Relaxed structures from a DFT study of an As vacancy near the interface of Al2O3 on As-terminated In0.5Ga0.5As(001)

They can include metastable forms and reference structures, such as a clean host or a free molecule. Learned potentials proposed many of the starting structures, and made any amorphous part.

A periodic cell (Al116As111Ga48H8In48O162, charge -3), relaxed in HSE06:
493
Lattice="11.849 11.7451 0 -11.849 11.7451 0 -0.5169 -0.4714 31.2563" pbc="T T T"
As 4.142 4.756 0.212
As -10.914 12.521 0.229
As 0.926 12.494 0.226
As -3.932 13.829 0.232
As 7.934 13.816 0.234
As 4.145 16.475 0.195
As -3.732 7.749 0.274
As -3.753 19.493 0.276
As -1.193 4.857 0.395
H 5.252 5.782 0.39
As -1.208 16.599 0.394
H 5.254 17.502 0.375
As 0.666 6.531 0.51
As 0.653 18.274 0.494
As -8.414 9.371 0.628
As 3.441 9.361 0.633
As -2.253 9.704 0.655
As 9.575 9.697 0.665
In -6.085 8.743 1.546
In -0.038 2.794 1.591
In 5.75 8.737 1.603
Ga -9.204 11.498 1.624
Ga 2.636 11.481 1.636
In -0.064 14.514 1.573
In -6.146 14.715 1.694
In 5.715 14.689 1.696
Ga -3.333 11.766 1.768
Ga 8.506 11.756 1.781
Ga 2.621 5.756 1.934
Ga -2.844 5.937 1.877
In -0.166 8.631 1.925
Ga 2.619 17.495 1.891
Ga -2.862 17.688 1.871
In -0.181 20.363 1.915
As -7.755 13.089 3.031
As 4.105 13.066 3.026
As -4.469 4.412 3.118
As 10.092 13.144 3.109
As -1.776 13.154 3.121
As -4.489 16.178 3.124
As 4.148 7.24 3.242
As -4.635 10.194 3.187
As 7.213 10.197 3.241
As 4.189 18.952 3.178
As 1.391 4.178 3.339
As 1.377 10.158 3.336
As 1.412 15.896 3.272
As 1.387 21.885 3.31
As -1.727 7.299 3.529
As -1.73 19.029 3.536
Ga -3.181 14.595 4.611
Ga 8.702 14.578 4.601
In 5.696 5.747 4.717
In -0.28 11.643 4.721
In 11.586 11.628 4.685
In -6.201 11.692 4.655
In 5.592 11.661 4.714
Ga -9.018 14.515 4.713
Ga 2.822 14.498 4.68
In 5.713 17.477 4.704
Ga 2.801 20.386 4.699
Ga 2.76 8.682 4.79
Ga -3.228 8.779 4.776
Ga 8.62 8.757 4.797
In -0.143 17.376 4.798
In -0.116 5.744 4.872
As -10.433 13.044 6.144
As -4.553 13.129 6.096
As 1.402 13.109 6.115
As 7.328 13.099 6.082
As -1.817 4.248 6.17
As 4.133 4.268 6.203
As -4.563 7.22 6.173
As 7.24 7.258 6.206
As -7.715 10.156 6.152
As -1.876 10.21 6.196
As 10.042 10.185 6.215
As -1.835 15.977 6.193
As 4.183 15.952 6.164
As 1.452 18.91 6.182
As 1.356 7.332 6.333
As 4.018 10.243 6.26
In -0.171 2.796 7.618
Ga -3.166 5.752 7.648
Ga 8.664 11.652 7.635
Ga 2.783 17.409 7.639
Ga -3.205 17.497 7.624
In -0.185 20.389 7.625
Ga 2.758 5.793 7.665
In -6.114 8.706 7.667
In 5.633 8.733 7.683
Ga -9.08 11.589 7.65
Ga -3.137 11.74 7.662
In -0.269 14.433 7.678
In 5.81 14.542 7.656
In -6.103 14.556 7.65
Ga 2.589 11.704 7.818
In -0.26 8.934 7.876
As -4.501 4.284 9.127
As 1.404 4.274 9.099
As -1.823 7.195 9.1
As -10.438 10.107 9.113
As -4.483 10.159 9.088
As 7.328 10.162 9.104
As -7.69 13.049 9.115
As 4.233 13.101 9.104
As 10.072 13.08 9.086
As 1.413 15.936 9.074
As -4.524 16.025 9.124
As -1.792 18.931 9.101
As 4.14 18.911 9.074
As 4.05 7.268 9.173
As -1.621 12.843 9.235
In 1.037 10.621 9.713
Ga -3.052 14.454 10.426
In -0.204 17.39 10.532
In -0.19 -0.145 10.555
Ga -3.117 2.809 10.565
Ga 2.786 2.802 10.55
In -0.218 5.737 10.57
In 5.672 5.759 10.563
Ga -3.076 8.733 10.624
Ga 8.697 8.686 10.571
In -6.06 11.584 10.589
In 5.746 11.593 10.625
Ga 2.789 14.458 10.579
In 5.703 17.465 10.591
Ga 2.779 20.341 10.565
Ga 2.638 8.724 10.721
As 1.348 12.803 11.709
As -1.509 10.276 11.772
As -4.537 7.211 12.011
As -7.653 10.042 12
As -10.459 13.107 12.008
As -4.433 13.099 12.001
As 7.378 13.118 12.048
As -1.748 15.873 12.015
As -4.521 18.923 12.02
As 1.37 18.869 12.01
As -1.753 4.207 12.076
As 4.148 4.225 12.077
As 1.381 7.079 12.127
As 4.282 10.006 12.095
As 10.089 10.15 12.058
As 4.124 15.966 12.069
Ga -9.044 11.57 13.322
Ga -2.957 11.593 13.333
Ga 2.812 11.582 13.265
Ga -3.196 5.704 13.422
In -0.242 8.685 13.42
In -0.092 14.313 13.395
Ga -3.15 17.388 13.38
Ga 8.775 11.705 13.514
In -6.016 14.528 13.507
Ga 2.678 17.372 13.507
In -0.173 20.368 13.495
In -0.154 2.775 13.618
Ga 2.681 5.592 13.562
In -6.088 8.606 13.589
In 5.828 8.597 13.648
In 5.793 14.566 13.554
As -10.412 10.212 14.831
As -4.378 10.227 14.83
As 1.456 10.195 14.788
As -7.68 12.976 14.803
As 4.146 12.975 14.797
As -1.858 7.137 14.865
As 7.465 10.231 14.95
As -1.861 18.851 14.861
As 4.046 7.076 14.973
As -4.516 16.111 15.04
As 4.014 18.845 14.953
As -4.533 4.391 15.066
As -1.67 13.008 15.069
As 1.362 15.86 15.05
As -1.691 1.313 15.173
As 1.407 4.167 15.217
Ga -8.985 8.836 16.302
Ga -3.043 8.754 16.301
Ga 2.861 8.834 16.28
In -6.149 11.502 16.305
Ga -3.014 20.478 16.344
In 5.631 11.512 16.354
Ga 2.787 14.241 16.412
Ga -3.094 14.606 16.382
In -0.299 17.45 16.414
Ga -3.136 2.913 16.466
In -0.311 5.777 16.465
Ga -9.049 14.19 16.464
In 5.557 5.668 16.584
In -11.919 11.463 16.629
In -0.044 11.47 16.562
In 5.534 17.452 16.577
As 6.596 7.946 17.521
As -5.259 7.969 17.515
As 0.749 7.964 17.504
As 0.77 19.646 17.481
H -3.374 12.034 17.725
H 8.426 12.06 17.746
As -4.476 13.075 17.726
As -9.708 12.243 17.826
As 2.138 12.295 17.798
As 7.318 13.097 17.756
As -7.259 15.194 17.819
As 4.564 15.243 17.78
As -1.188 9.456 17.914
As -7.131 9.612 17.86
As 4.708 9.576 17.88
As -1.152 21.14 17.946
As -1.848 16.241 18.239
As -1.856 4.512 18.253
H 1.098 19.317 18.924
H 1.057 7.648 18.955
Al 3.005 3.96 19.444
Al 3.006 15.701 19.445
O 9.615 11.497 19.746
O 1.409 4.668 19.758
O -4.961 5.897 19.838
O -2.24 11.504 19.755
O 1.411 16.412 19.766
O -4.954 17.638 19.841
Al -0.168 3.749 19.861
Al -4.928 7.843 19.903
Al 6.929 7.838 19.908
Al -0.168 15.496 19.861
O -0.002 1.96 19.969
Al -3.205 5.711 19.975
O 0 13.707 19.975
Al -3.195 17.451 19.967
Al -10.278 12.791 20.093
Al 1.569 12.79 20.079
Al -4.364 13.48 20.147
O -4.902 9.61 20.203
O 6.953 9.606 20.203
Al 7.47 13.483 20.169
O -7.329 12.12 20.322
O 4.521 12.11 20.329
O -3.072 7.484 20.408
O -3.065 19.226 20.406
Al -1.445 1.048 20.5
O -2.715 2.327 20.529
Al -3.519 10.671 20.514
Al 8.334 10.672 20.513
Al -1.441 12.796 20.504
O -2.71 14.076 20.529
O 3.826 5.174 20.56
Al -6.233 10.824 20.582
Al 5.619 10.814 20.585
O 3.825 16.914 20.569
Al 4.513 13.731 20.732
Al -7.324 13.75 20.695
O -9.112 14.255 20.686
O 2.743 14.253 20.687
O -5.704 14.544 20.699
O 6.121 14.544 20.709
Al -6.368 5.748 20.878
Al 5.486 5.745 20.878
O -4.727 11.914 20.917
O 7.123 11.909 20.928
Al 2.136 5.847 21.043
Al 2.136 17.589 21.047
O -6.393 7.512 21.092
O 5.461 7.508 21.095
O -10.727 11.635 21.308
O 1.121 11.627 21.291
O 2.637 7.527 21.409
O 2.637 19.271 21.409
O -0.693 3.859 21.595
O -3.095 4.957 21.608
O 0.398 6.385 21.606
O -0.693 15.606 21.596
O -3.09 16.703 21.604
O 0.397 18.133 21.608
Al -2.014 8.254 21.663
Al -2.009 19.998 21.659
O -0.313 8.885 21.854
O -2.717 9.883 21.883
O 9.137 9.883 21.881
O -0.31 20.633 21.855
Al -2.507 3.32 22.016
Al -7.7 8.325 22.003
Al 4.151 8.321 22.003
O -7.117 10.043 22
O 4.735 10.038 22.003
Al -2.504 15.067 22.017
O -1.351 0.742 22.283
O -1.349 12.488 22.287
O -5.598 5.128 22.408
Al 1.083 7.853 22.387
Al 0.636 10.4 22.372
O -5.594 16.869 22.406
Al 1.085 19.6 22.386
Al 0.637 22.145 22.378
O 2.004 4.763 22.494
O -7.408 14.414 22.47
O 4.433 14.407 22.49
Al -5.65 15.065 22.45
Al 6.192 15.071 22.458
O 2 16.511 22.503
Al 0.207 4.977 22.628
Al 0.202 16.727 22.63
Al 2.724 3.181 22.669
O -4.035 14.301 22.666
O 7.806 14.3 22.66
Al 2.72 14.932 22.688
Al -3.917 5.892 22.917
Al -3.914 17.637 22.913
O -2.581 7.173 22.989
O -9.924 9.402 23.032
O 1.92 9.4 23.033
O -2.579 18.919 22.986
Al -2.117 10.865 23.22
Al 9.731 10.863 23.221
Al -0.42 1.851 23.317
O 1.25 2.438 23.282
Al -0.421 13.597 23.323
O 1.25 14.178 23.29
Al -7.054 10.987 23.562
Al 4.795 10.984 23.565
O -1.735 2.998 23.673
O -7.744 7.73 23.712
O 4.105 7.729 23.712
O -1.731 14.748 23.675
O -0.448 10.727 23.827
O -5.953 12.495 23.755
O 5.896 12.495 23.759
O -0.449 22.474 23.83
O -3.381 11.77 24.022
O 8.468 11.773 24.021
Al -4.376 13.233 24.025
Al 7.472 13.235 24.025
O 1.245 7.293 24.082
O -8.307 12.267 24.102
O 3.542 12.264 24.107
O 1.243 19.045 24.082
O -4.765 7.036 24.246
O -4.764 18.786 24.239
O -0.397 5.17 24.311
O -5.724 14.899 24.309
O 6.125 14.901 24.313
O -0.398 16.92 24.316
O -3.523 4.856 24.384
O -5.724 10.007 24.36
O 6.125 10.007 24.361
Al -7.21 13.697 24.42
Al 4.637 13.695 24.426
O -3.522 16.604 24.383
O -2.812 9.436 24.523
O 9.037 9.439 24.519
O 3.232 3.296 24.59
Al -3.049 7.715 24.626
Al -9.267 8.574 24.553
Al 2.581 8.57 24.553
O 3.228 15.041 24.599
Al -3.051 19.463 24.62
Al -6.465 7.181 24.782
Al 5.386 7.182 24.78
O -8.086 9.977 24.838
O 3.764 9.974 24.839
Al -1.88 4.287 24.893
Al 7.702 10.449 24.95
Al -1.881 16.034 24.897
O 0.003 1.401 24.985
Al -4.146 10.446 24.95
O -0.002 13.142 24.991
Al -5.17 4.645 25.091
Al -5.169 16.388 25.087
Al 1.551 2.401 25.177
Al 1.547 14.14 25.187
O 5.106 5.477 25.25
Al 0.828 6.08 25.314
O 5.103 17.222 25.255
Al 0.823 17.837 25.314
Al -11.969 11.474 25.397
Al -0.123 11.468 25.397
Al -8.822 11.459 25.658
Al 3.026 11.454 25.661
Al 3.595 4.608 25.791
O -3.952 13.417 25.813
O 7.896 13.417 25.814
Al 3.591 16.354 25.796
O 2.486 5.906 25.934
O -10.487 10.749 25.935
O 1.361 10.747 25.934
O 2.477 17.649 25.935
O -2.272 6.985 25.959
Al -6.537 9.848 25.979
Al 5.313 9.846 25.98
O -2.275 18.736 25.955
O 1.002 3.694 26.212
O -6.911 13.732 26.249
O 0.996 15.429 26.223
O -6.53 8.091 26.308
O 5.322 8.089 26.308
O 2.231 8.442 26.307
O -9.382 13.056 26.264
O 2.468 13.051 26.27
O 4.939 13.732 26.254
O 2.23 20.186 26.307
O -1.983 3.455 26.446
O -1.986 15.201 26.449
O -1.513 11.808 26.485
O 10.339 11.812 26.484
Al -2.332 1.676 26.613
O -4.747 10.246 26.585
O 7.103 10.246 26.584
Al -2.331 13.42 26.614
O -5.033 15.857 26.738
O 6.82 15.857 26.741
Al -5.299 14.095 26.751
Al 6.55 14.096 26.756
O 0.306 6.714 26.888
O -7.431 11.117 26.862
O 4.419 11.114 26.863
O 0.3 18.464 26.892
Al -1.249 7.548 27.24
Al -1.258 19.299 27.239
O -0.701 9.253 27.262
Al 1.142 9.56 27.336
O -0.702 21.002 27.261
Al 1.141 21.304 27.335
O 3.503 3.862 27.441
O 3.503 15.605 27.444
Al 2.147 6.988 27.466
Al -8.351 13.788 27.524
Al 3.497 13.786 27.529
Al 2.145 18.731 27.468
Al 1.116 3.669 27.954
Al -6.646 7.622 28.045
Al 5.202 7.622 28.046
Al -1.219 10.828 27.987
Al 10.631 10.832 27.985
Al 1.113 15.41 27.962
O 3.832 6.531 28.244
Al -4.16 10.022 28.249
Al 7.688 10.022 28.249
O 3.832 18.275 28.242
Al -2.154 3.716 28.309
Al -5.09 4.858 28.34
Al -2.157 15.461 28.312
Al -5.096 16.6 28.338
O -2.475 1.944 28.376
O -5.262 6.59 28.423
O 6.585 6.589 28.423
O -3.447 8.472 28.379
O 8.399 8.471 28.382
O -11.38 11.129 28.374
O 0.469 11.128 28.371
O -2.477 13.688 28.377
O -4.955 13.776 28.411
O 6.896 13.775 28.417
O 1.853 2.136 28.595
O 1.784 8.454 28.646
Al -7.099 11.227 28.627
Al 4.751 11.224 28.629
O 1.852 13.878 28.602
O 1.783 20.199 28.644
O -0.487 4.105 28.662
O -3.384 4.922 28.75
O 1.682 5.296 28.693
O -2.805 11.126 28.697
O 9.046 11.125 28.695
O -0.491 15.852 28.666
O -3.39 16.666 28.749
O 1.679 17.044 28.69
O -1.499 6.757 28.827
O -7.147 9.164 28.769
O 4.704 9.164 28.771
O -1.509 18.504 28.822
O -7.396 13.09 28.883
O 4.456 13.088 28.887
Al 3.613 4.896 28.971
O -5.306 11.176 28.994
O 6.545 11.176 28.994
Al 3.616 16.639 28.97
Al -3.404 6.871 29.11
Al -3.412 18.614 29.109
O -8.869 11.048 29.166
O 2.98 11.045 29.169
Al -3.864 12.558 29.203
Al 7.988 12.555 29.204
O -6.43 15.847 29.199
O 5.427 15.846 29.197
Al -10.294 12.213 29.346
Al 1.553 12.208 29.35
Al -0.09 5.722 29.368
Al -0.094 17.475 29.352
Al -8.789 9.288 29.578
Al 3.062 9.285 29.583
Al -6.181 14.106 29.691
Al 5.668 14.106 29.695
H -2.346 9.445 30.483
H 9.476 9.455 30.494
